First-principles data

Task: estimate the DFT-r2SCAN result for Lu3SnB (Pm-3m).
Answer: formation energy -0.59 eV per atom

Q: What does DFT-r2SCAN give for Mn7 Si1 Ta4 (P-3m1)?
A: The formation energy is -0.21 eV per atom.

Task: estimate the r2SCAN+U result for Ni2WO6 (P-1).
Answer: formation energy -1.49 eV per atom

Q: What does r2SCAN+U+rVV10 give for FeAl2O4 (I41/amd)?
A: The formation energy is -2.86 eV per atom.
Experimentally, FeAl2O4 (Fd-3m) has a formation enthalpy of -470 kcal/mol (298 K).

Q: What does DFT-r2SCAN give for Li3NbO3 (C2/m)?
A: The formation energy is -2.18 eV per atom.

Task: estimate the DFT-r2SCAN result for B1 Ga2 Mo1 (Cmmm).
Answer: formation energy -0.12 eV per atom

Task: estimate the DFT-r2SCAN result for Hf2SiAs3 (P-4m2).
Answer: formation energy -0.80 eV per atom

Task: estimate the r2SCAN+rVV10 result for Ru1 S3 Ti1 (Pc).
Answer: formation energy -1.15 eV per atom